amorphous In-Ga-Zn oxide (In:Ga:Zn = 3:2:1), Ga atom (bonded to 5 O; 2.43 Å from the defect) at interstitial H (charge -1; as a hydroxyl; nearest metals Ga at 2.4 Å, In at 2.7 Å, Ga at 2.8 Å, Ga at 3.0 Å and Ga at 3.0 Å)
functional: r2SCAN
remark: not checked against measurements; a learned potential made the glass; metals trap two of the electrons, and in HSE06 such forms are almost never as stable as charge +1; without the cell's charged background, about 0.2 eV higher per unit of positive charge; with the core hole its sign may differ
initial-state Ga 1s binding-energy shift (relative to its element's mean in the defect-free film): -0.31 eV
initial-state Ga 1s binding-energy shift (relative to the same atom without the defect): 0.12 eV

aqueous In-N scission with the HF/H3O⁺ pair as the etchant (InCl2(H2O)-NHIn(OH)2(H2O) cluster for InN), 3 further explicit waters, etchant at 1 mol/L, its parts already together, a path on which the metal first binds the new group
functional: r²SCAN-D4/SMD//B3LYP-D4
remark: this method missed its lab check; the change with temperature is unreliable; the metal has fewer neighbors than in many solids, so may react far more easily than its film; the metal may hold too few waters; ωB97M-V's barriers on metals are below measured ones; forms with a further bridge, which can be much lower, were left out
log10 of the Eyring rate per bond in s⁻¹ (80 °C, 1 mol/L of preassociated etchant): 3.8

Sn_4/1T-HfS2 (monolayer), lowest heaped or upright form
functional: r²SCAN+rVV10
shortest Sn-Sn distance within the cluster: 2.83 Å
shortest distance to a surface S atom: 2.66 Å
net Bader charge on the cluster: 1.25 e
net Hirshfeld spin moment on the cluster: 0.0 μB
adhesion energy against the free cluster frozen in this shape (positive if bound): 1.89 eV

amorphous In-Ga oxide (In:Ga = 3:1), In atom (with a share of the trapped electrons; neighbours O at 2.08, 2.11, 2.13 and 2.28 Å; nearest metal In at 2.94 Å; 1.83 Å from the defect) at an O vacancy (charge 0; the missing O was bonded to 3 In; nearest metals In at 1.6 Å, In at 1.8 Å, In at 2.3 Å, Ga at 3.6 Å and In at 3.8 Å)
functional: HSE06 on r²SCAN geometries
remark: such values missed their lab check, which had only other elements; a learned potential made the glass; the sign means little, as η is near 1
quadrupole coupling C_Q of ¹¹⁵In: -126 MHz
field-gradient asymmetry η: 0.90

ferroelectric orthorhombic HfO2, O-site C paired with O-site C, charge -1, at a 4-fold site of O, C1 symmetry, local vibrational mode: the 2nd highest of 2, an asymmetric Hf-C-Hf stretch
functional: r2SCAN
remark: may lie within the host's longitudinal optical band
share of the mode's kinetic energy (on one of the defect's two C): 0.73
share of the mode's kinetic energy (on a nearby O): 0.08
share of the mode's kinetic energy (on the other of the defect's two C): 0.03

clean AlSb(110), reaction Al(CH3)3(g) → Al(CH3)2* + CH3* (dissociative adsorption; Al(CH3)2 goes to the Sb atom and CH3 to the Al atom) at two bonded surface atoms (bare Al and bare Sb), 1.61 nm² cell
functional: RPBE//r²SCAN+rVV10
remark: not checked against measurements
adsorption energy before reaction (negative if bound): -0.16 eV
reaction energy (from the separated reactants to the product): -0.29 eV

TiB2 (P6/mmm), interstitial C, most stable site, C taken from diamond
functional: r²SCAN+rVV10 on rescaled r²SCAN geometries
remark: not checked against measurements
solution energy (without zero-point energy): 6.27 eV

non-crystalline InGaZnO4 formed by cooling at 3 kelvin per picosecond, O atom (neighbours Zn at 2.06 Å (which has 4 O), In at 2.11 Å (6 O), In at 2.23 Å (6 O), In at 2.29 Å (6 O)), defect-free, quenched sample 8, 1 eV broadening, energy scale calibrated to ZnO's measured peak
functional: LAK with a full core hole on r²SCAN geometries
remark: such values missed their lab check; a learned potential made the glass
onset of the O K-edge absorption (where the cross-section reaches 0.25 Mb): 531.29 eV
centroid of the O K-edge absorption (over 528 to 548 eV): 538.10 eV
peak energy of the O K-edge absorption (1st of 4 peaks): 532.7 eV
peak energy of the O K-edge absorption (2nd of 4 peaks): 536.9 eV
peak energy of the O K-edge absorption (3rd of 4 peaks): 538.8 eV
peak energy of the O K-edge absorption (4th of 4 peaks): 545.4 eV

gaseous SnCl2(OMe2), name: dichloro(dimethyl ether)tin
functional: G0W0@ωB97X-D3(BJ)//ωB97X-D3(BJ)
remark: not checked against measurements
binding energy of occupied level 14 (counted from the highest, with levels of like energy grouped): 18.0 eV
binding energy of occupied level 15 (counted from the highest, with levels of like energy grouped): 22.5 eV
binding energy of occupied level 16 (counted from the highest, with levels of like energy grouped): 23.6 eV
binding energy of occupied level 17 (counted from the highest, with levels of like energy grouped): 24.0 eV
binding energy of occupied level 18 (counted from the highest, with levels of like energy grouped): 24.5 eV
binding energy of occupied level 19 (counted from the highest, with levels of like energy grouped): 33.3 eV

Al7BN8 (Cm), Cr on Al's site, an ordered alloy, on the 4b site with 4 N neighbours at a mean 1.90 Å
functional: r²SCAN with HSE06 band edges
remark: this method missed its lab check
highest stable charge: 3 e
lowest stable charge: -2 e

diamond cubic Si (Fd-3m), Ga on Si's site next to interstitial Ni, charge 0, spin 1/2, about Cs symmetry, nucleus: Si with 4 Si at 2.34 to 2.46 Å and 1 Ni at 2.36 Å, 2.36 Å from the atom with the most spin, mean of 2 alike
functional: r²SCAN on HSE06 geometries
remark: the isotropic part lacks core polarization
isotropic ²⁹Si hyperfine coupling a: 11.7 MHz
axial ²⁹Si hyperfine coupling b (A∥ = a + 2b): 1.10 MHz

SnS-structured monolayer SnGeSeTe with Ge and Se uppermost and Sn and Te lowermost, relaxed from a polar start
functional: LDA
remark: not checked against measurements; another form is lower than the polar one
lattice constant along the armchair axis: 4.467 Å
lattice constant along the zigzag axis: 4.147 Å
thickness between its outer atomic planes: 2.80 Å
polar displacement of the metals along the armchair axis: 0.344 Å
electrostatic potential step (vacuum above minus below): -0.353 V

substrate-free Hf0.5Zr0.5O2 film with a thickness of 6 cation layers, cut parallel to the (111) plane of the polar Pca21 crystal, polar axis c, Hf and Zr in alternate planes, 1×2 cell, with 2 × (OH⁻ added on the positive face and H⁺ added on the negative face), doped with 1 Si for Hf per 91 Å² cell, dopants in the outermost cation layer at the polarization's negative face
functional: r²SCAN+rVV10
remark: this method missed its lab check
segregation energy from the film's middle (negative if favorable): -1.662 eV per Si

zircon-type HfSiO4, Hf-site Er
functional: HSE06
remark: a lower state may be missing; the host's gap may be too narrow; not checked against measurements; 4f levels left out
transition level above valence band (+1/-1): 0.38 eV
transition level below conduction band (+1/-1): 6.87 eV

Ge(100)-(2×1):H with one H bonded to each Ge of every dimer, band of the antisymmetric deformation of CH3 bonded to N (mixed with the antisymmetric deformation of CH3 bonded to C; scissor of CH2 bonded to C and N; the higher in wavenumber of 2 such; 4 modes per cell) at the reacting site after the step Ge-H* + Hf(NEtMe)4 → Ge-Hf(NEtMe)3* + HNEtMe, 1.3 nm² cell
functional: rev-vdW-DF2
remark: not checked against measurements; the product may have lower forms
infrared intensity (per cell, field normal to the surface): 3.0 km/mol

the reaction 4 Zn(C2H5)2(g) + WOF4(g) → W(s) + 4 Zn(C2H5)F(g) + 7/2 C2H4(g) + CO(g) + 3 H2(g)
functional: optB88-vdW//rev-vdW-DF2
remark: this method missed its lab check, putting depositions too far uphill
electronic reaction energy: 5.17 eV
reaction free energy with each gas at 1 bar (200 °C): 0.15 eV
reaction free energy with each gas at 1 bar (300 °C): -0.73 eV
reaction free energy with each gas at 1 bar (400 °C): -1.60 eV

gas-phase ion-pair formation e⁻ + HfBr(NMe2) → HfBr⁻ + NMe2⁺ (rearranged) + e⁻
functional: CCSD(T)//ωB97X-D3(BJ)
remark: not checked against measurements; the spin-orbit correction may lower a closed shell slightly too much
thermochemical threshold energy at 0 K: 9.36 eV

gaseous ScCl3(thf), name: trichloro(tetrahydrofuran)scandium
functional: ωB97M-V without VV10//ωB97X-D3(BJ)
remark: not checked against measurements
mean static electronic polarizability: 18.5 Å³

amorphous As2Se3, reaction Se-Se + HF → Se-F + H-Se of one molecule with one Se-Se bond, at one 2.33 Å bond picked as typical, with the attacked Se bonded to 1 Se and 1 As, and the leaving Se to 1 Se and 1 As at an angle of 103° to the bond, in the product
functional: r²SCAN+rVV10
remark: a learned potential made the glass
distance from the attacked Se to the leaving Se: 3.29 Å
distance from the attacked Se to the molecule's F: 1.94 Å
distance from the molecule's F to the transferred H: 2.99 Å
distance from the leaving Se to the transferred H: 1.50 Å

MoH2Cp2 adsorbed on Si-terminated tetragonal MoSi2(112) precovered with 19.4 Mo per nm², 1.65 nm² cell
functional: rev-vdW-DF2
remark: this method missed its lab check on clean surfaces; an adsorbate's ring lies on the surface, and has nearly left its metal; an adsorbed state may be short-lived
adsorption energy (negative if bound): -4.43 eV

clean C54 TiSi2(001) surface, C atom (in CH3Cl2Si; bonded to 3 H and Si) of reacted SiMeCl3 (split into CH3Cl2Si (on Si and Ti) and Cl (on Ti)), coverage 0.64 per nm²
functional: RPBE ΔSCF on r²SCAN+rVV10 geometries
remark: not checked against measurements; the thin slab distorts; the surface is metastable, as it has a lower form; other products may be lower; a charge-transfer final state, so the main line may lie higher
core-level C 1s binding-energy shift (relative to C bonded to 3 H and Si in gaseous SiMeCl3, after adding the adsorbate-free surface's work function): -2.40 eV

cubic As1 Ga1 (F-43m, cubic), As-site Te at a perfect 60° dislocation with As core, Burgers vector 1/2⟨110⟩, line along ⟨110⟩, glide plane (111), core structure: glide set, with a 5/7 ring and a single period, one defect per 16.0 Å of line
functional: r2SCAN
remark: this method missed its lab check in Si; includes the potential of a charged line, which depends on the cell
binding energy to the dislocation (positive if they attract, Fermi level 0.16 eV above the valence band): 0.37 eV
binding energy to the dislocation (positive if they attract, Fermi level 0.72 eV above the valence band): 0.37 eV

reaction MoCp(CO)2(NO)* → Mo(cyclo[CCHCHCHCH])(CO)2(NO)* + H* on Mo(110) precovered with 9.1 CO per nm², 1.75 nm² cell
functional: optB88-vdW//rev-vdW-DF2
remark: the same calculation in rev-vdW-DF2 missed its lab check on clean surfaces' barriers; the barrier may be too high, as the path starts above the reactants' lowest state; the layer rearranges into a higher form than its reference, and a lower one may exist
energy of the transition state less that on the clean surface, both relative to the gas: 1.90 eV

Sb_Ge-doped rutile-type GeO2 (P42/mnm) at 4.17% Ge-site occupancy (1.5×10^21 cm^-3), periodic array of neutral dopants, at the undoped r2SCAN lattice, no spin-orbit coupling
functional: r2SCAN
remark: not checked against measurements
band velocity relative to the undoped band's (corrected for the array's band folding, at the Fermi surface): 1.02
spectral weight kept by the unfolded band (at the Fermi surface): 92 %
share of the band on Sb (at the Fermi surface): 8.2 %
share of the band on the replaced atom before doping (at the Fermi surface): 2.3 %

SiF(CH3)3(a) → Si(CH3)3(a) + F(a) on the Pt(111) facet
functional: harmonic transition-state theory on optB88-vdW//rev-vdW-DF2
remark: the same calculation in rev-vdW-DF2 missed its lab check on barriers
log10 of the forward rate constant in s⁻¹ (200 °C): -3.1
log10 of the forward rate constant in s⁻¹ (300 °C): -0.5
log10 of the forward rate constant in s⁻¹ (400 °C): 1.4
log10 of the backward rate constant in s⁻¹ (300 °C, per site at unit coverages): 9.8
log10 of the reaction probability per collision from the gas (300 °C): -10.8

MoI4 adsorbate on Si-terminated Mo3Si(110) bearing 5.9 I atoms nm⁻², 1.35 nm² cell
functional: optB88-vdW//rev-vdW-DF2
remark: the same calculation in rev-vdW-DF2 missed its lab check on clean surfaces
adsorption energy (negative if bound): -0.69 eV

polar orthorhombic (Pca21) ZrO2 with Sr on 3.12% of the cation sites and Nb on 6.25% of the cation sites, stress-free, one quasi-random Zr29Nb2SrO64 cell, lowest unconstrained path found for polarization reversal in 32 formula units
functional: r²SCAN+rVV10
remark: not checked against measurements
switching barrier: 29.0 meV per formula unit

indium gallium oxide (amorphous, 2 In per 1 Ga), O atom (bonded to 4 In; 3.54 Å from the defect) at interstitial H (charge -1; as H on metal; nearest metals In at 1.8 Å, In at 2.0 Å, In at 2.1 Å, Ga at 3.2 Å and In at 3.5 Å)
functional: LAK on r²SCAN geometries
remark: such values missed their lab check; a learned potential made the glass; usually not the lowest form at this charge
quadrupole coupling C_Q of ¹⁷O: 1.54 MHz

Si2H6(ads) → SiH3SiH2(ads) + H(ads) on Ir(211) with 1.6 nm⁻² of preadsorbed hexafluoroacetylacetonate, 1.82 nm² cell, hfac: hexafluoroacetylacetonate
functional: harmonic transition-state theory on optB88-vdW//rev-vdW-DF2
remark: the same calculation in rev-vdW-DF2 missed its lab check on clean surfaces' barriers; any barrier to entering the layer is left out
log10 of the reaction probability per collision from the gas (300 °C, if the layer doesn't block it): -1.8

the aqueous cleavage of the Si-N bond of Si(NHSiH3)2(NH2)-NHSiH3 (a cluster model of silicon nitride) by F⁻ with NH4⁺, 3 further explicit waters, etchant at 1 mol/L, its parts already together, associative path
functional: ωB97M-V/C-PCM//B3LYP-D4
remark: this method missed its lab check; in ωB97M-V/SMD it lies below a neighboring minimum, so is no barrier from that side
Gibbs energy of the second transition state relative to the separated reactants (H transfer, 25 °C): 36.9 kJ/mol

splitting of surface-bound N2O into surface-bound N2 and one O adatom on Ru(0001) with C6H5C2H5 preadsorbed at an areal density of 1.3 nm⁻², 1.59 nm² cell, PhEt: ethylbenzene
functional: rev-vdW-DF2
remark: not checked against measurements
reaction energy (each species adsorbed separately): -2.63 eV

α-cristobalite SiO2(101) slab bearing 4.9 single silanols (≡Si-OH) per square nanometer of surface, band of the O-H stretch of weakly hydrogen-bonded OH bonded to Si (the highest in wavenumber of 3 such; one mode per cell) at the reacting site after the step Hf-O-H* + TiCl4 → Hf-O-TiCl3* + HCl (earlier: HfCl4 binds at O-H and loses Cl as HCl, then H2O replaces the grafted group's Cl with OH, releasing HCl (three times)), 1.6 nm² cell
functional: rev-vdW-DF2
remark: such values missed their lab check in r2SCAN+rVV10; the product may have lower forms
harmonic wavenumber: 3631 cm-1